Calculated properties

Task: estimate the r²SCAN result for monoclinic Ni1 Pt1 Si2 (P2_1/m, #11).
Answer: superconducting gap 0.082 meV, London penetration depth 50 nm, coherence length 970 nm, Sommerfeld coefficient with phonon enhancement 5.4 mJ/(K² mol of formula units), states of both spins at Fermi level 0.40 per eV per atom and plasma energy 4.7 eV